Compound & Space group & System & Functional & Remark & Result \\
\hline
interface model of monoclinic HfO2(001) on a-SiO2 & - & Hf atom (bonded to 5 O at 1.89 to 2.25 Å and 1 H at 2.01 Å; bonded to the added H; 1.2 Å into the monoclinic HfO2 from the interface) at interstitial H (charge -1; 0.4 Å into the monoclinic HfO2 from the interface) in a stack & PBEsol ΔSCF on HSE06 geometries & atoms' shifts narrowly missed their lab check; one small model of the interface; the frozen core made Hf's shifts 21% too large in test molecules & Hf 4f chemical shift relative to the same atom in the absence of the defect -0.57 eV; ΔE_B^initial(Hf 4f) vs. the same atom without the defect -0.46 eV; final-state contribution to the Hf 4f core-level shift relative to the same atom without the defect -0.11 eV \\
a-In–Ga–Zn–O with cation ratio In:Ga:Zn = 1:1:4 & - & In atom (with a share of the trapped electrons; neighbours O at 2.12, 2.19 and 2.23 Å; nearest metal Zn at 2.57 Å; 3.89 Å from the defect) at an O vacancy holding one H (charge -1; as H on metal; the missing O was bonded to 1 In and 3 Zn; nearest metals Zn at 1.7 Å, Zn at 1.9 Å, Zn at 2.0 Å, In at 2.4 Å and Zn at 3.6 Å) & LAK on r2SCAN geometries & such values missed their lab check, which had only other elements; a learned potential made the glass; it may ionize in a larger cell; metals trap two of the electrons, and in HSE06 such forms are almost never as stable as charge +1; includes a lasting rearrangement of the glass; the sign means little, as η is near 1 & ¹¹⁵In NMR quadrupolar coupling parameter C_Q -240 MHz; electric-field-gradient (EFG) asymmetry η 0.93 \\
acid hydrolysis of the Al–As bond in the AlAs cluster model Al(OH)2(H2O)-AsH2 by aqueous H3O⁺ & - & reactants plus 3 explicit H2O, etchant conc. 1 M, hydrolysis route & PBE0-D3(BJ)/SMD//B3LYP-D4 & this method missed its lab check; the change with temperature is unreliable; the metal has fewer neighbors than in many solids, so may react far more easily than its film; the metal may hold too few waters; ωB97M-V's barriers on metals are below measured ones & base-10 logarithm of the per-bond Eyring rate in s⁻¹ at 80 °C and an etchant concentration of 1 mol L⁻¹ 4.4; base-10 logarithm of the per-bond Eyring rate in s⁻¹ at 160 °C and an etchant concentration of 1 mol L⁻¹ 5.2 \\
the aqueous cleavage of the Si-O bond of Si(CH3)(OH)2-OSiH3 (a cluster model of a low-k organosilicate) by HF2⁻ & - & 1 further explicit water, etchant at 1 mol/L, associative path & r2SCAN-D4/SMD//B3LYP-D4 & this method missed its lab check; the change with temperature is unreliable; with so few waters the barrier may be far off & base-10 logarithm of the per-bond Eyring rate in s⁻¹ at 80 °C and an etchant concentration of 1 mol L⁻¹ 4.1 \\
5-layer stack of InSe in AbbA BccB AbbA CaaC AbbA stacking & - & stacking order: bottom → top, anions: uppercase & rev-vdW-DF2 with spin-orbit coupling & not checked against measurements & conduction band edge at Γ with respect to the vacuum level above the slab -5.058 eV; layer 1 character of the conduction-band minimum (bottom layer = 1) 18 %; layer 2 character of the conduction-band minimum (bottom layer = 1) 23 %; layer 3 character of the conduction-band minimum (bottom layer = 1) 22 %; layer 4 character of the conduction-band minimum (bottom layer = 1) 20 %; layer 5 character of the conduction-band minimum (bottom layer = 1) 17 % \\
O/Ir(111) at θ = 1/4 ML, fcc hollow sites, (2×2) & - & band of the scissor of CH2 bonded to two C (the higher in wavenumber of 2 such; one mode per cell) at the reacting site after the step Ru(EtCp)2 → C14H17Ru* + H* (Ru(EtCp)2 dissociates at a C-H bond of an ethyl's CH3), cell area 1.0 nm² & PBEsol & such values missed their lab check in r2SCAN+rVV10; the product may have lower forms & wave number (harmonic) 1386 cm^-1 \\
Ga2O3 (amorphous) & - & O atom (bonded to 3 Ga; 3.81 Å from the defect) at an O vacancy (charge +2; the missing O was bonded to 2 Ga; nearest metals Ga at 2.5 Å, Ga at 2.9 Å, Ga at 3.2 Å, Ga at 3.4 Å and Ga at 3.6 Å) & r2SCAN & not checked against measurements; a learned potential made the glass; includes a lasting rearrangement of the glass; without the cell's charged background, about 0.2 eV higher per unit of positive charge; with the core hole its sign may differ & ΔE_B(O 1s, initial state) with respect to the pristine-film O average 0.37 eV; O 1s binding energy shift in the initial-state approximation, relative to the same atom without the defect -0.02 eV \\
NiSi(010) (clean surface, Pnma indexing, b = shortest axis) & - & surface Ni atom (bonded to 4 Si, and to 2 C of the adsorbate; 0.2 Å above the adsorbate-free surface's top heavy atom) beside adsorbed MgCp2 (with a ligand detached from its metal), adsorbed at an areal density of 0.89/nm² & RPBE ΔSCF on r2SCAN+rVV10 geometries & its lab check passed, but had no case like this; the thin slab distorts; the surface is metastable, as it has a lower form; partly dissociated, with a bond stretched by over 18%; at best metastable, as a reacted form is lower & XPS chemical shift of Ni 2p3/2 from the substrate component -0.67 eV \\
alpha-Al2O3 & R-3c & Cl on O's site next to Zn on Al's site, charge 0 & r2SCAN & such values missed their lab check, which had only other elements & initial-state Al 2p core-level shift (CLS) in binding energy vs. pristine bulk, mean over 2 atoms 2.4 Å from the defect centre 0.06 eV; initial-state ΔBE(Al 2p) vs. defect-free crystal (single atom at r = 3.1 Å from defect center) 0.15 eV; initial-state ΔBE(Al 2p) vs. defect-free crystal (single atom at r = 3.4 Å from defect center) -0.16 eV; initial-state ΔBE(Al 2p) vs. defect-free crystal (single atom at r = 3.9 Å from defect center) -0.19 eV \\
the reaction Pt(CH2CHCH2)* + O* → Pt* + CH2CH(CH2)O* on Pt(111) & - & - & harmonic transition-state theory on r2SCAN+rVV10//rev-vdW-DF2 & the same calculation in rev-vdW-DF2 missed its lab check on barriers; the saddle has no imaginary mode on a rigid slab; the saddle is only one stage's, and another may be higher; the barrier may be too low, as DFT didn't follow the whole path; DFT didn't follow the whole path & common logarithm of the rate constant of the forward reaction in s⁻¹ per site, at 200 °C and unit coverages -10.7; common logarithm of the rate constant of the forward reaction in s⁻¹ per site, at 300 °C and unit coverages -6.8; common logarithm of the rate constant of the forward reaction in s⁻¹ per site, at 400 °C and unit coverages -4.0; log10 of the reverse rate constant in s⁻¹ at 300 °C, per site at unit coverages 0.0 \\
amorphous phase of SrTiO3 & - & reaction Ti-O + HCl → Ti-Cl + H-O of one molecule with one Ti-O bond, Ti–O scission at a site chosen as representative, 1.8 Å bond, target Ti bound to 4 O, leaving-group O shared by 1 Ti and 3 Sr at 109°, 114° and 124° to the cleaved bond & r2SCAN+rVV10 & this method missed its lab check on reaction energies; a learned potential made the glass; other bonds change too; the search is unsure in glasses with a metal; the molecule falls apart with no barrier; the attacked bond doesn't fully break; includes a lasting rearrangement of the glass & Gibbs free energy of reaction at 25 °C with each gas at 1 bar 0.80 eV; Gibbs free energy of reaction at 400 °C with each gas at 1 bar 1.39 eV; Gibbs free energy of reaction at 900 °C with each gas at 1 bar 2.14 eV \\
gaseous RuFCl3 & - & name: trichlorofluororuthenium & binary-encounter-Bethe (BEB) theory on G0W0 levels//ωB97X-D3(BJ) & not checked against measurements; a ground state's spin is unsure & k_iz (Maxwellian, T_e = 2 eV) 2.8e-16 m³/s; k_iz (Maxwellian, T_e = 3 eV) 2.6e-15 m³/s; k_iz (Maxwellian, T_e = 5 eV) 1.9e-14 m³/s; k_iz (Maxwellian, T_e = 10 eV) 1.1e-13 m³/s \\
surface reaction H2O_ads → OH_ads + H_ads on Ru(0001) with 2.9 × 10¹⁴ cm⁻² of preadsorbed CH2CHCH2 & - & surface cell area 1.02 nm² & RPBE//rev-vdW-DF2 & - & activation energy of the reverse reaction from the separately adsorbed products 0.99 eV \\
NZr & Fm-3m & B trapped at a vacancy of Zr, B coordinated by 3 N & PBEsol on rescaled r2SCAN geometries & not checked against measurements & binding energy E_b between the vacancy and the B interstitial (zero-point vibrations omitted, positive if binding is favourable) 2.28 eV; energy released when the vacancy captures an interstitial B atom (positive if exothermic, with r²SCAN zero-point correction) 2.27 eV \\
ligand redistribution NiCl2(g) + SiH2Cl2(g) → NiHCl(g) + SiHCl3(g) & - & - & ωB97M-V//ωB97X-D3(BJ) (ωB97X-V for some structures) & not checked against measurements & ΔH_TS (T = 298 K, triplet, step 1/2, rel. to separated reactants) 23.1 kJ/mol \\
a single Hf adatom on Re(0001) & - & - & PBEsol & the same calculation in r2SCAN+rVV10 missed its lab check on metal adatoms & E_b of the adatom relative to the free atom (negative = bound) -7.196 eV \\
(10-10)-oriented GaN whose outermost Ga atoms each carry one NH2 and whose outermost N atoms each carry one H & - & N atom (in H3N2; bonded to H and N, and to Ga of the surface; accepting an H bond from N) of the adsorbed product of the step NH2* + N2H4 → NHNH2* + NH3, adsorbed at an areal density of 1.01/nm² & HSE06 ΔSCF on r2SCAN+rVV10 geometries & its lab check passed, but had no case like this; the product may have lower forms & N 1s BE (vs. E_vac of the adsorbate-free surface, one-point calibration to experiment) 402.83 eV; XPS chemical shift of N 1s from the substrate component 1.65 eV \\
O vacancy near the interface of Al2O3 on cation-terminated In0.5Ga0.5As(001) & - & 2.0 Å into the amorphous Al2O3 from interface 1, the upper cation-terminated (001) face of In0.5Ga0.5As against Al2O3, total charge 0, reaction: the O vacancy + H2 → 2 H on its cations & r2SCAN+rVV10 & one path at one site in one model; not checked against measurements & initial-state energy relative to the isolated neutral site and gas-phase H2 -0.11 eV; energy at the top of the minimum-energy path relative to the unreacted neutral site and isolated H2 0.57 eV; energy of the reaction-path end point relative to the neutral site and H2 at infinite separation -1.20 eV \\
La in place of Hf paired with a vacancy of O at the 180° domain wall on (110) in polar orthorhombic (Pca21) Hf0.5Zr0.5O2 & - & with the tetragonal pattern reversed and the polar layers in register, cations ordered in planes that alternate along c, charge +1, defect at (0, 0, 0) and (0.25, -0.25, -0.25) of the non-polar parent's cell, 3-fold O site, one defect per 74 Å² of wall & r2SCAN+rVV10 & the defect changes its form as the wall passes & minimum La bond length at the lowest-energy domain-wall site 2.22 angstrom; La Bader charge at the energetically favoured wall site 2.13 e; minimum La bond length in the lower-energy domain 2.21 angstrom; Bader charge on La in the energetically favored domain 2.13 e \\
amorphous In-Ga-Zn oxide (In:Ga:Zn = 3:2:1) & - & O atom (of a hydroxyl; neighbours Ga at 1.86 Å (which has 4 O), In at 2.21 Å (6 O); H at 1.027 Å; 1.03 Å from the defect) at interstitial H (charge -1; as a hydroxyl; nearest metals Ga at 2.3 Å, Zn at 2.6 Å, In at 2.7 Å, Ga at 2.7 Å and Ga at 3.0 Å) & LAK ΔSCF on r2SCAN geometries & a learned potential made the glass; it may ionize in a larger cell; metals trap two of the electrons, and in HSE06 such forms are almost never as stable as charge +1; without the cell's charged background, about 0.2 eV higher per unit of positive charge & O 1s core-level shift (CLS) from the mean O binding energy in the pristine film 1.22 eV \\
conversion of adsorbed Al(CH3)2Cl and adsorbed RuF5 into adsorbed Al(CH3)2ClF and adsorbed RuF4 on Al/Ru-terminated RuAl(110) & - & - & harmonic transition-state theory on rev-vdW-DF2 & this method missed its lab check on barriers; an adsorbate has partly split; the path may rise further; only an estimate, as no saddle converged; further bonds break past the saddle & log10 of the reverse rate constant in s⁻¹ at 300 °C, per site at unit coverages -0.7 \\
Be-Hf co-doped wurtzite AlN with 8.33% Be and 8.33% Hf on the cation sites & - & fully relaxed, one Al40Be4Hf4N48 SQS, uniform switching through the layered hexagonal (P6_3/mmc) structure & LDA & the same calculation in r2SCAN+rVV10 missed its lab check; real films switch at far lower fields & E_c,int from the path's maximum slope, forward direction 18.2 MV/cm; intrinsic coercive field from the maximum slope of the switching path, backward 19.1 MV/cm \\
1T-PtSe2-monolayer-supported Fe3 cluster & - & lowest-energy isomer identified, without surface reaction & rev-vdW-DF2 & the same calculation in r2SCAN+rVV10 missed its lab check; rests on an intact structure that is metastable against reacting with the surface & island binding energy per atom with respect to well-separated adatoms (> 0 if bound) 0.53 eV; energy per metal atom referenced to the bulk phase of the metal 2.16 eV; binding energy per atom relative to free atoms (positive = bound) 2.87 eV \\
baddeleyite (O2Zr) & - & germanium-titanium pair (Ge_Zr–Ti_Zr), charge +1, spin 1/2, about C1 symmetry, nucleus: O with 3 Zr at 2.06 to 2.16 Å, 2.78 Å from the atom with the most spin & HSE06 & a lower, rearranged state exists & PAW-sphere p spin population of the atom 0.024 electrons \\
uncovered (110) face of tantalum & - & surface Ta atom (bonded to H and 10 Ta, and to C of the adsorbate; 0.1 Å above the adsorbate-free surface's top heavy atom; one of 2 alike) beside the adsorbed product of the step OMe* → H2C=O* + H* (earlier: OMe is adsorbed alone), adsorbed at an areal density of 0.81/nm² & r2SCAN ΔSCF on r2SCAN+rVV10 geometries & the product may have lower forms & binding energy of the Ta 4f7/2 photoemission line (zero at the Fermi level, calibrated using one measured line) 22.06 eV; XPS chemical shift of Ta 4f7/2 from the substrate component 0.49 eV; initial-state contribution to the Ta 4f7/2 core-level shift relative to the substrate peak 0.55 eV; final-state relaxation term in BE(Ta 4f7/2) − BE(substrate Ta 4f7/2) -0.06 eV \\
individual F atom on a defect-free, free-standing trigonal prismatic (1H) WSe2 monolayer & - & at the landing position & r2SCAN+rVV10 & - & calculated band gap at Γ for a periodic sheet of 81 atoms 0.50 eV \\
hydroxylated α-cristobalite SiO2(101) (single silanols, 4.9 OH/nm²) & - & band of the antisymmetric N-C stretch of CH3 bonded to N (mixed with the rock of CH3 bonded to N; one mode per cell) at the reacting site after the step O-H* + SiMe2(NMe2)2 → O-SiMe2(NMe2)* + HNMe2, cell area 1.6 nm² & r2SCAN+rVV10 & the product may have lower forms & mean bond distance of the stretching bonds 1.469 angstrom; bond-parallel Cartesian force constant k_∥ between the two bonded atoms 18.8 eV/Å²; share of the assigned vibration in the band 60 % \\
monoclinic HfO2 & P21/c & fluorine-zirconium pair (F_O–Zr_Hf), ground-state configuration in each charge state & HSE06 & the supercell may bias an open shell's anisotropy; not checked against measurements & minimum principal component of the elastic dipole tensor for q = 0 (positive = expansive) -1.1 eV; median of the three elastic dipole tensor eigenvalues for the defect with charge 0 (positive when the crystal tends to expand) 3.1 eV; highest principal component of the elastic dipole tensor, P_max (charge state 0, positive for expansion of the host) 8.0 eV \\
a Si vacancy near the interface of SiO2 on Si0.5Ge0.5(001) strained to Si & - & 4.9 Å into the Si0.5Ge0.5 from interface 1, at a site bonded to 2 Ge + 2 Si, Fermi level at the VBM of Si0.5Ge0.5, against Si & HISS & one site in one model; the defect moves or rebonds away from this site; not checked against measurements & ΔH_f (q = -3) 6.15 eV \\
oxygen interstitial near the heterointerface of an amorphous Al2O3 film on amorphous In3GaZn2O8 & - & 1.3 Å from interface 1 in a-Al2O3, bonded to 2 O for q = +2 and to 3 Al for q = -2 & HSE06 & one site in one model; includes a wider rearrangement of the stack; not converged with the cell's size; this method missed its lab check; includes rebonding & mass-weighted atomic displacement on charge capture or emission, ΔQ (+1/0) 11.2 amu^½ Å \\
lone Al adatom on stepped Au(111) at the B step (triangular microfacet) & - & - & r2SCAN+rVV10 & this method missed its lab check on barriers; the adatom is metastable, as it's lower once it enters or rearranges the surface & terrace migration energy for hopping, upper terrace 0.099 eV; descent saddle-point energy for the hop mechanism, relative to the upper-edge adsorption site 0.266 eV; ES barrier for descent by hopping, E_saddle(step) − E_saddle(terrace) 0.110 eV; activation energy for step descent via the exchange mechanism, starting at the upper edge 0.018 eV; Ehrlich–Schwöbel barrier via atomic exchange (saddle-point energy at the step minus that on the terrace) -0.139 eV \\
reaction cyclo[C(CHC)CCHCHCH]* → cyclo[CCCHCHCH]* + CHC* on Al-terminated Ni2Al3(10-11) & - & - & r2SCAN+rVV10//rev-vdW-DF2 & the same calculation in rev-vdW-DF2 missed its lab check & E_TS − E_IS, with the adsorbed reactant as initial state 1.61 eV \\